[HSE] hexagonal La₂O₃ (P3̄m1), substitutional indium on the lanthanum site (remark: this charge state isn't settled): closest indium–oxygen distance, charge state +3 = 2.18 Å, off-center displacement of In (charge state +3) = 0.52 Å